First-principles data

[r²SCAN+rVV10, against HSE06's band edges] In4CdSb4Se (space group R3m), Br interstitial (Br_i): defect's donor level, below the conduction-band bottom = 0.20 eV, defect's acceptor level, above the valence-band top = 0.12 eV, defect's deepest level, from the nearer band edge = 0.12 eV
[r²SCAN, against HSE06's band edges] TeSO4 (space group Cc), substitutional Sb on the Te site (Sb_Te): defect's donor level, below the conduction-band bottom = 3.31 eV, defect's acceptor level, above the valence-band top = 1.07 eV, defect's deepest level, from the nearer band edge = 1.07 eV, peak of the defect's emission = 2.11 eV, defect's classical barrier to capture = 1.10 eV
[r²SCAN, against HSE06's band edges] Sr12Al14O33 (space group I-4), interstitial H: defect's donor level, below the conduction-band bottom = 0.26 eV, defect's deepest level, from the nearer band edge = 0.26 eV, defect's acceptor level, above the valence-band top = 2.57 eV, formation energy of interstitial H⁺ at the valence-band top, from H2 gas = -2.52 eV
[r²SCAN, against HSE06's band edges] Cu2GeTeS2 (space group Imm2), substitutional Mo on the Cu site (Mo_Cu): defect's donor level, below the conduction-band bottom = 0.24 eV, defect's deepest level, from the nearer band edge = 0.24 eV, peak of the defect's emission = 0.64 eV
[a hydrogen-like model (on r²SCAN+rVV10's band mass)] monoclinic gallium monotelluride (space group C2/m), Ga self-interstitial (Ga_i) (remark: a hydrogen-like estimate): defect's donor level, below the conduction-band bottom = 0.03 eV, defect's deepest level, from the nearer band edge = 0.03 eV
[a hydrogen-like model (on r²SCAN+rVV10's band mass)] Cd3Te2S (space group P3m1), substitutional Br on the S site (Br_S) (remark: a hydrogen-like estimate): defect's donor level, below the conduction-band bottom = 0.02 eV, defect's deepest level, from the nearer band edge = 0.02 eV
[r²SCAN, against HSE06's band edges] ZnBeGe2N4 (space group I-4), Co on Ge's site: defect's donor level, below the conduction-band bottom = 2.63 eV, defect's acceptor level, above the valence-band top = 1.88 eV, defect's deepest level, from the nearer band edge = 1.88 eV
[a hydrogen-like model (on r²SCAN's band mass)] Si2BAs (space group I-42d), Zn interstitial (Zn_i) (remark: a hydrogen-like estimate): defect's donor level, below the conduction-band bottom = 0.03 eV, defect's deepest level, from the nearer band edge = 0.12 eV